Crystal  Method  Result
vertical GaGeTe/PtS2 heterostructure of monolayers  r²SCAN+rVV10  binding energy Eb 13.6 meV/Å^2; d_int 3.63 Å; interface dipole Δ -0.167 eV
cubic MgSe(100) covered by tetragonal Zn3P2(001)  r²SCAN+rVV10  W_sep 0.657 J/m^2; shortest interatomic distance across the interface 2.52 Å; interface dipole Δ 1.61 eV